First-principles data

Neutral silicon on the cobalt site (SiCo) in LaIrCoSi<sub>2</sub> in I-4m2 (25-atom supercell, referenced to the pure elements) was studied in PBEsol, where its E<sub>f</sub> equals 1.15 eV.
A neutral Pt vacancy (site 3 of 3) in PdPt3Ge2 in Pmc21 (24-atom cell, from the pure elements) was studied in PBEsol, where its E<sub>f</sub> equals 0.49 eV.
Within r²SCAN+D3(BJ), a neutral oxygen-site vacancy (VO) (next to 1 Sb) in USb<sub>2</sub>O<sub>6</sub> in C2/m (36-atom supercell, referenced to the pure elements) is found to have an E<sub>f</sub> of 3.96 eV.
A neutral Ni-on-Fe antisite (next to 4 Ni and 8 Pd) in MnFe2Pd4Ni5 in P4mm (48-atom cell, from the pure elements) was studied in PBEsol, where its E<sub>f</sub> equals 0.47 eV.
Within r²SCAN+rVV10, a neutral O interstitial in Mo4S3Se2Te3 in Pm (24-atom cell, from the pure elements) is found to have an E<sub>f</sub> of 0.70 eV.
Within PBEsol, a neutral sulfur-site vacancy (VS) (site 2 of 2) in CuIrS<sub>2</sub> in P2<sub>1</sub>/m (32-atom supercell, referenced to the pure elements) is found to have an E<sub>f</sub> of 2.62 eV.
A neutral germanium-site vacancy (VGe) (site 8 of 9) in Sn<sub>3</sub>Ge<sub>9</sub>Si<sub>2</sub> in P1 (28-atom supercell, referenced to the pure elements) was studied in HSE06 (remark: doubtful: it includes the strain energy of another functional's geometry), where its E<sub>f</sub> equals 2.19 eV.
Within r²SCAN, a neutral ruthenium-site vacancy (VRu) (next to 3 Mo, 8 Ru and 1 W) in ordered W<sub>0.25</sub>Mo<sub>0.75</sub>Ru<sub>3</sub> in P-6m2 (48-atom supercell, referenced to the pure elements) is found to have an E<sub>f</sub> of 2.74 eV.
A neutral boron-site vacancy (VB) (4-fold site) in YTaCo<sub>4</sub>B<sub>4</sub> in P4/mmm (40-atom supercell, referenced to the pure elements) was studied in HSE06 (remark: doubtful: it includes the strain energy of another functional's geometry), where its E<sub>f</sub> equals 2.74 eV.
Within r²SCAN, a neutral S vacancy (8-fold site) in Cu4TlS3 in P4/mmm (32-atom cell, from the pure elements) is found to have an E<sub>f</sub> of 2.32 eV.
A neutral Mg vacancy in MgScAu4Al2 in R-3m (32-atom cell, from the pure elements) was studied in PBEsol, where its E<sub>f</sub> equals 1.20 eV.
A neutral oxygen-site vacancy (VO) (next to 4 Cd and 2 Mg) in ordered Mg<sub>0.5</sub>Cd<sub>0.5</sub>O in Pmmn (32-atom supercell, referenced to the pure elements) was studied in SevenNet-l3i5+D3(BJ) (machine-learned potential), where its E<sub>f</sub> equals 3.43 eV.
Within TM, a neutral Al vacancy (9-fold site) in Ti6Rh7Al16 in Fm-3m (29-atom cell, from the pure elements) is found to have an E<sub>f</sub> of 2.86 eV.
Neutral gallium on the scandium site (GaSc) (17-fold site) in Sc<sub>3</sub>Cu<sub>6</sub>Ga<sub>5</sub> in C2/m (28-atom supercell, referenced to the pure elements) was studied in PET-OMAD-S (machine-learned potential), where its E<sub>f</sub> equals 2.36 eV.
Within PBEsol, a neutral oxygen-site vacancy (VO) (site 4 of 7) in Mg<sub>2</sub>Zn<sub>5</sub>O<sub>7</sub> in Cm (28-atom supercell, referenced to the pure elements) is found to have an E<sub>f</sub> of 4.24 eV.
A neutral lanthanum-site vacancy (VLa) (next to 8 La and 4 Mg) in MgLa<sub>2</sub>Y in P4mm (32-atom supercell, referenced to the pure elements) was studied in PBEsol, where its E<sub>f</sub> equals 1.57 eV.